Q: What does r²SCAN give for rhombohedral CaSc2HfS6 [R3] (remark: signs depend on the cell's orientation)?
A: The electro-optic tensor element r11 is -3.36 pm/V, the electro-optic tensor element r51 is -2.13 pm/V, the electro-optic tensor element r13 is -1.62 pm/V, the electro-optic tensor element r22 is -0.79 pm/V, the electro-optic tensor element r41 is -0.24 pm/V and the electro-optic tensor element r33 is -0.10 pm/V.

Task: estimate the r2SCAN and r2SCAN+rVV10 result for triclinic BaCu2SnSeS3 [P1] (remark: signs depend on the cell's orientation).
Answer: electro-optic tensor element r22 7.03 pm/V, electro-optic tensor element r43 -6.73 pm/V, electro-optic tensor element r32 -5.93 pm/V, electro-optic tensor element r11 -4.40 pm/V, electro-optic tensor element r21 4.39 pm/V and electro-optic tensor element r62 3.71 pm/V

Q: What does r2SCAN and r2SCAN+rVV10 give for triclinic ZnIn2Te2Se2 [P1] (remark: signs depend on the cell's orientation)?
A: The electro-optic tensor element r22 is -0.64 pm/V, the electro-optic tensor element r53 is -0.60 pm/V, the electro-optic tensor element r23 is 0.58 pm/V, the electro-optic tensor element r11 is -0.54 pm/V, the electro-optic tensor element r33 is 0.54 pm/V and the electro-optic tensor element r12 is 0.34 pm/V.

Q: What does r2SCAN and r2SCAN+U give for trigonal LaCoTeO6 [P312] (remark: signs depend on the cell's orientation)?
A: The electro-optic tensor element r22 is -0.84 pm/V and the electro-optic tensor element r41 is -0.28 pm/V.

Task: estimate the r2SCAN and r2SCAN+rVV10 result for orthorhombic InAlSeS2 [Cmc2_1] (remark: signs depend on the cell's orientation).
Answer: electro-optic tensor element r23 -2.40 pm/V, electro-optic tensor element r33 -1.38 pm/V, electro-optic tensor element r13 -1.27 pm/V, electro-optic tensor element r42 -0.39 pm/V and electro-optic tensor element r51 -0.01 pm/V

Q: What does r²SCAN give for Ca4YO(BO3)3 [Cm] (remark: signs depend on the cell's orientation)?
A: The electro-optic tensor element r53 is 0.83 pm/V, the electro-optic tensor element r13 is 0.73 pm/V, the electro-optic tensor element r23 is -0.65 pm/V and the electro-optic tensor element r51 is 0.42 pm/V.

Q: What does r2SCAN and r2SCAN+rVV10 give for monoclinic HgBeTe2 [Cm] (remark: signs depend on the cell's orientation)?
A: The electro-optic tensor element r53 is 3.30 pm/V, the electro-optic tensor element r33 is -3.06 pm/V, the electro-optic tensor element r51 is -3.04 pm/V and the electro-optic tensor element r13 is -1.63 pm/V.

Q: What does r²SCAN give for monoclinic MgZn2O3 [Cc] (remark: signs depend on the cell's orientation)?
A: The electro-optic tensor element r33 is -2.37 pm/V, the electro-optic tensor element r11 is 1.75 pm/V, the electro-optic tensor element r62 is -1.73 pm/V, the electro-optic tensor element r21 is -1.73 pm/V, the electro-optic tensor element r13 is 1.27 pm/V and the electro-optic tensor element r51 is 1.20 pm/V.

Q: What does r²SCAN give for triclinic Bi2O2(SO3) [P1] (remark: signs depend on the cell's orientation)?
A: The electro-optic tensor element r42 is -1.45 pm/V, the electro-optic tensor element r63 is -1.29 pm/V, the electro-optic tensor element r43 is 1.00 pm/V, the electro-optic tensor element r23 is 0.55 pm/V, the electro-optic tensor element r41 is -0.45 pm/V and the electro-optic tensor element r52 is -0.36 pm/V.

Q: What does r²SCAN give for triclinic AgZn3InS5 [P1] (remark: signs depend on the cell's orientation)?
A: The electro-optic tensor element r43 is -0.10 pm/V, the electro-optic tensor element r12 is -0.05 pm/V, the electro-optic tensor element r61 is -0.03 pm/V, the electro-optic tensor element r41 is -0.02 pm/V, the electro-optic tensor element r63 is -0.01 pm/V and the electro-optic tensor element r52 is 0.01 pm/V.

Q: What does r2SCAN and r2SCAN+rVV10 give for r-BN [R3m] (remark: signs depend on the cell's orientation)?
A: The electro-optic tensor element r22 is -4.09 pm/V, the electro-optic tensor element r33 is -2.28 pm/V, the electro-optic tensor element r51 is 0.27 pm/V and the electro-optic tensor element r13 is 0.16 pm/V.

Q: What does r2SCAN and r2SCAN+rVV10 give for Mg3Si4O10(O2) [Cc] (remark: signs depend on the cell's orientation)?
A: The electro-optic tensor element r33 is 0.02 pm/V, the electro-optic tensor element r62 is -0.01 pm/V, the electro-optic tensor element r13 is 0.01 pm/V, the electro-optic tensor element r23 is 0.00 pm/V, the electro-optic tensor element r42 is 0.00 pm/V and the electro-optic tensor element r51 is 0.00 pm/V.

Task: estimate the r²SCAN result for Nb12WO33 [C2] (remark: signs depend on the cell's orientation).
Answer: electro-optic tensor element r22 -11.1 pm/V, electro-optic tensor element r61 -2.73 pm/V, electro-optic tensor element r32 -1.95 pm/V, electro-optic tensor element r12 -1.59 pm/V, electro-optic tensor element r43 -0.66 pm/V and electro-optic tensor element r41 0.58 pm/V

Task: estimate the r2SCAN and r2SCAN+rVV10 result for rhombohedral ordered Mg0.5Hg0.5Se0.5S0.5 [R3m] (remark: signs depend on the cell's orientation).
Answer: electro-optic tensor element r22 -8.79 pm/V, electro-optic tensor element r33 5.50 pm/V, electro-optic tensor element r51 -0.99 pm/V and electro-optic tensor element r13 -0.42 pm/V

Task: estimate the r²SCAN result for natrolite (Na2Al2Si3O10·2H2O) (remark: signs depend on the cell's orientation).
Answer: electro-optic tensor element r13 0.98 pm/V, electro-optic tensor element r23 -0.92 pm/V, electro-optic tensor element r51 0.74 pm/V, electro-optic tensor element r42 -0.63 pm/V and electro-optic tensor element r33 0.36 pm/V

Q: What does r²SCAN give for rhombohedral Al3O3(PO4) [R3m] (remark: signs depend on the cell's orientation)?
A: The electro-optic tensor element r22 is 0.97 pm/V, the electro-optic tensor element r13 is 0.69 pm/V, the electro-optic tensor element r51 is 0.48 pm/V and the electro-optic tensor element r33 is -0.31 pm/V.

Q: What does r²SCAN give for cubic Zn4P6N12Se [I-43m] (remark: signs depend on the cell's orientation)?
A: The electro-optic tensor element r41 is -0.79 pm/V.

Q: What does r2SCAN and r2SCAN+rVV10 give for Ba(AsF6)2 [P1] (remark: signs depend on the cell's orientation)?
A: The electro-optic tensor element r63 is 0.17 pm/V, the electro-optic tensor element r43 is -0.10 pm/V, the electro-optic tensor element r13 is -0.08 pm/V, the electro-optic tensor element r23 is 0.07 pm/V, the electro-optic tensor element r21 is -0.05 pm/V and the electro-optic tensor element r31 is -0.05 pm/V.

Task: estimate the r²SCAN result for kesterite Ag2ZnSiSe4 (remark: signs depend on the cell's orientation).
Answer: electro-optic tensor element r41 -3.32 pm/V, electro-optic tensor element r63 -2.96 pm/V, electro-optic tensor element r51 0.70 pm/V and electro-optic tensor element r13 0.34 pm/V

Task: estimate the r²SCAN result for CaSnO2S [P4mm] (remark: signs depend on the cell's orientation).
Answer: electro-optic tensor element r33 4.10 pm/V, electro-optic tensor element r13 1.82 pm/V and electro-optic tensor element r51 1.73 pm/V

Task: estimate the r²SCAN result for monoclinic Ca2Al2SiO7 [P2_1] (remark: signs depend on the cell's orientation).
Answer: electro-optic tensor element r43 0.42 pm/V, electro-optic tensor element r52 -0.30 pm/V, electro-optic tensor element r12 -0.22 pm/V, electro-optic tensor element r32 -0.21 pm/V, electro-optic tensor element r63 -0.20 pm/V and electro-optic tensor element r41 -0.18 pm/V

Task: estimate the r²SCAN result for monoclinic ordered RuSe0.5S1.5 [P2_1] (remark: signs depend on the cell's orientation).
Answer: electro-optic tensor element r63 0.08 pm/V and electro-optic tensor element r22 -0.07 pm/V

Q: What does r2SCAN and r2SCAN+rVV10 give for rhombohedral As2TeSe2 [R3m] (remark: signs depend on the cell's orientation)?
A: The electro-optic tensor element r51 is -14.8 pm/V, the electro-optic tensor element r33 is -7.75 pm/V, the electro-optic tensor element r22 is 3.47 pm/V and the electro-optic tensor element r13 is -0.25 pm/V.

Task: estimate the r²SCAN result for cubic Mg4B6O13 [I-43m] (remark: signs depend on the cell's orientation).
Answer: electro-optic tensor element r41 -0.37 pm/V

Q: What does r²SCAN give for monoclinic Ag2In2GeS6 [Cc] (remark: signs depend on the cell's orientation)?
A: The electro-optic tensor element r51 is -0.50 pm/V, the electro-optic tensor element r21 is -0.27 pm/V, the electro-optic tensor element r62 is -0.14 pm/V and the electro-optic tensor element r33 is -0.11 pm/V.

Task: estimate the r²SCAN result for monoclinic CuBSeS [Cc] (remark: signs depend on the cell's orientation).
Answer: electro-optic tensor element r51 0.77 pm/V, electro-optic tensor element r42 -0.73 pm/V, electro-optic tensor element r11 -0.46 pm/V, electro-optic tensor element r23 -0.30 pm/V, electro-optic tensor element r13 0.30 pm/V and electro-optic tensor element r62 0.17 pm/V

Task: estimate the r2SCAN and r2SCAN+rVV10 result for orthorhombic InAlSe3 [Cmc2_1] (remark: signs depend on the cell's orientation).
Answer: electro-optic tensor element r23 -3.66 pm/V, electro-optic tensor element r33 -1.44 pm/V, electro-optic tensor element r13 -1.13 pm/V, electro-optic tensor element r42 -1.02 pm/V and electro-optic tensor element r51 0.21 pm/V

Task: estimate the r²SCAN result for LiNbO3-type MgTiO3 [R3c] (remark: signs depend on the cell's orientation).
Answer: electro-optic tensor element r33 20.3 pm/V, electro-optic tensor element r51 8.40 pm/V, electro-optic tensor element r13 5.52 pm/V and electro-optic tensor element r22 -0.43 pm/V

Task: estimate the r²SCAN result for orthorhombic ZnAlON [Pmc2_1] (remark: signs depend on the cell's orientation).
Answer: electro-optic tensor element r13 2.61 pm/V, electro-optic tensor element r51 1.83 pm/V, electro-optic tensor element r23 0.50 pm/V, electro-optic tensor element r33 0.16 pm/V and electro-optic tensor element r42 0.07 pm/V

Task: estimate the r2SCAN and r2SCAN+rVV10 result for Cu2GaAlTe4 [I-4] (remark: signs depend on the cell's orientation).
Answer: electro-optic tensor element r41 -4.49 pm/V, electro-optic tensor element r63 -4.43 pm/V, electro-optic tensor element r51 -0.04 pm/V and electro-optic tensor element r13 0.00 pm/V

Q: What does r2SCAN and r2SCAN+rVV10 give for LiGa(NH2)4 [P21] (remark: signs depend on the cell's orientation)?
A: The electro-optic tensor element r22 is -1.28 pm/V, the electro-optic tensor element r61 is -1.11 pm/V, the electro-optic tensor element r52 is 0.49 pm/V, the electro-optic tensor element r32 is -0.30 pm/V, the electro-optic tensor element r43 is 0.18 pm/V and the electro-optic tensor element r41 is 0.09 pm/V.

Q: What does r²SCAN give for triclinic ordered Hf0.875Ti0.125O2 [P1] (remark: signs depend on the cell's orientation)?
A: The electro-optic tensor element r32 is 8.83 pm/V, the electro-optic tensor element r31 is -5.72 pm/V, the electro-optic tensor element r62 is 5.01 pm/V, the electro-optic tensor element r21 is 3.81 pm/V, the electro-optic tensor element r11 is 3.21 pm/V and the electro-optic tensor element r61 is -2.57 pm/V.